Calculated properties

| Crystal | Symmetry | System | Theory | Remark | Result |
|---|---|---|---|---|---|
| Bi2 Fe1 O6 | P2₁/m, No. 11 | - | r2SCAN meta-GGA | - | formation energy per atom -1.13 eV atom⁻¹ |
| scheelite-type YVO4 | I41/a | temperature: 300, grain: 20, mass of: Y, mass: 175.0 | Boltzmann equation in r²SCAN, with Y's mass set to 175 | - | relative coherence contribution to the lattice thermal conductivity at 300 K (BTE, r2SCAN, one element's mass changed) 5.13 %; 4-phonon to total scattering rate ratio τ_4ph⁻¹/τ_tot⁻¹ for heat-carrying modes with one element's mass rescaled (phonon BTE, r2SCAN, 300 K) 3.1 %; Λ50 at 300 K (phonon BTE, r2SCAN, mass of one element changed) 35.3 nm; κL along a at 300 K (BTE, r2SCAN, one element's mass modified) 6.75 W/(m K); κl,b (300 K, BTE, r2SCAN, mass substitution on one element) 6.75 W/(m K); r²SCAN Boltzmann transport lattice thermal conductivity κ_lat along c at 300 K with an artificial mass for one element 5.55 W/(m K) |
| Ca2MnS3 | Pnma | - | HSE06 hybrid DFT | - | calculated E_gap 2.99 eV |
| O12 Os2 Y5 | C2/m, No. 12 | - | Meep, on r²SCAN with the gap of HSE06 | - | polarization extinction ratio (PER) of the wire grid at 365 nm 1.0 dB; wire-grid transmission for the passed polarisation at 365 nm 94 % |
| O7 Sn2 Zn3 | Cmc2₁, No. 36 | - | r2SCAN meta-GGA | - | r2SCAN-BTE phonon thermal conductivity at 300 K, maximised over all directions 6.08 W/(m K) |
| rorisite (CaClF) | P4/nmm | - | HSE06 hybrid DFT | - | calculated E_gap 7.29 eV |
| In2 La4 O1 | I4/mmm, No. 139 | - | r2SCAN meta-GGA | - | formation energy per atom -1.25 eV atom⁻¹ |
| Al2 Ni5 Zn1 | Pbam, No. 55 | - | r²SCAN+rVV10 | - | calculated E_gap 0.00 eV |
| B1 ScP | - | - | isotropic Eliashberg theory in r²SCAN | - | superconducting critical temperature Tc from the isotropic Eliashberg equations 0.0 K |
| double perovskite Ca₂MgWO₆ (11-1) surface | - | - | r2SCAN meta-GGA | - | surface energy σ 1.33 J m⁻² |
| Ca2 Nb1 O6 Y1 | P2₁/c, No. 14 | - | r2SCAN meta-GGA | - | magnetization M 0.00 μ_B/atom |
| As2 Ba1 Ga2 O7 (0001) surface | R32, No. 155 | - | r2SCAN meta-GGA | - | surface energy σ 0.66 J m⁻² |
| Be2 Ni1 | Fddd, No. 70 | - | DFT (PBEsol) | - | ρ(300 K) 10.6 μΩ-cm |
| NdAg8Zn4 | I4/mmm | - | r2SCAN meta-GGA | 4f moments left out | magnetization M 0.00 μ_B/atom |
| MgHfN2 | I41/amd | - | r2SCAN meta-GGA | - | volume per atom 11.2 Å^3/atom |
| Mo4 O24 P5 | Cc, No. 9 | - | HSE06 hybrid DFT | - | calculated Eg^dir 0.98 eV; calculated band gap in the presence of spin-orbit coupling 0.98 eV |